formula & system & theory & remark & thermochemical threshold energy at 0 K [eV] \\
\hline
gas-phase dissociative ionization e⁻ + Ru(allyl)2(CO) → Ru(allyl)(CO)⁺ + allyl + 2 e⁻ & - & B2GP-PLYP-D3(BJ)//ωB97X-D3(BJ) & not checked against measurements & 10.08 \\
gas-phase ion-pair formation e⁻ + ZnH(OSiMe3) → Zn(OSiMe3)⁺ (rearranged) + H⁻ + e⁻ & - & r2SCAN-D4//ωB97X-D3(BJ) & not checked against measurements & 8.89 \\
gas-phase ion-pair formation e⁻ + RuCpEt(CO) → RuCpEt⁻ + CO⁺ + e⁻ & - & PBE0-D3(BJ)//ωB97X-D3(BJ) & not checked against measurements & 15.96 \\
gas-phase electron-impact dissociative ionization TaOF3 + e⁻ → O⁺ + TaF3 + 2e⁻ & - & PBE0-D3(BJ)//ωB97X-D3(BJ) & not checked against measurements & 21.73 \\
gas-phase electron-impact dissociative ionization GeCl3(NH2) + e⁻ → Cl⁺ + GeCl2(NH2) + 2e⁻ & - & r2SCAN-D4//ωB97X-D3(BJ) & not checked against measurements & 16.77 \\
gas-phase dissociative ionization e⁻ + Ta(vinyl)Cl4 → Ta(vinyl)Cl3⁺ + Cl + 2 e⁻ & - & r2SCAN-D4//ωB97X-D3(BJ) & not checked against measurements & 10.55 \\
gas-phase electron-impact dissociative ionization e + InCl2Br → InCl2⁺ + Br + 2e & - & B2GP-PLYP-D3(BJ)//ωB97X-D3(BJ) & not checked against measurements & 11.28 \\
gas-phase dissociative ionization e⁻ + Ir(iPr-amd)(CO)2 → Ir(iPr-amd)(CO) + CO⁺ + 2 e⁻ & iPr-amd: N,N'-diisopropylacetamidinato & B2GP-PLYP-D3(BJ)//ωB97X-D3(BJ) & not checked against measurements & 17.05 \\
gas-phase dissociative ionization e⁻ + ZrCl2(NMe2)2 → ZrCl(NMe2)2⁺ + Cl + 2 e⁻ & - & B2GP-PLYP-D3(BJ)//ωB97X-D3(BJ) & not checked against measurements & 11.14 \\
gas-phase dissociative ionization e⁻ + CF3OCF=CF2 → CF3O + C2F3⁺ + 2 e⁻ & parent molecule: perfluoro(methyl vinyl ether) & PBE0-D3(BJ)//ωB97X-D3(BJ) & a ground state's spin is unsure & 14.45 \\
gas-phase dissociative electron attachment e⁻ + Hf(OiPr)4 → Hf(OiPr)3 + OiPr⁻ & - & r2SCAN-D4//ωB97X-D3(BJ) & not checked against measurements & 3.29 \\
dissociative ionization channel e⁻ + La(CF3)2 → La(CF3)⁺ + CF3 + 2e⁻ (gas phase, rearranged cation) & - & ωB97M-V//ωB97X-D3(BJ) & not checked against measurements; the neutral has a lower form & 7.18 \\
gas-phase electron-impact dissociative ionization CoHF + e⁻ → F⁺ + CoH + 2e⁻ & - & PBE0-D3(BJ)//ωB97X-D3(BJ) & not checked against measurements & 22.36 \\
gas-phase dissociative ionization e⁻ + BMe(PH3) → BMe⁺ + PH3 + 2 e⁻ & - & B2GP-PLYP-D3(BJ)//ωB97X-D3(BJ) & not checked against measurements; a ground state's spin is unsure & 8.85 \\
the gas-phase ion-pair formation e⁻ + Zr(OtBu)4 → Zr(OtBu)3⁺ + OtBu⁻ + e⁻ & - & r2SCAN-D4//ωB97X-D3(BJ) & not checked against measurements & 8.59 \\
gas-phase dissociative ionization e⁻ + Ti(NMe2)(OH)2 → Ti(NMe2)(OH)⁺ + OH + 2 e⁻ & - & r2SCAN-D4//ωB97X-D3(BJ) & not checked against measurements & 11.40 \\